Calculated properties

Formula	Space group	Case	Functional	d(C–H) at the defect [angstrom]
α-quartz SiO2	P3221	C on O's site next to interstitial H, charge -1, C1 symmetry	PBEsol at r²SCAN's lattice	1.097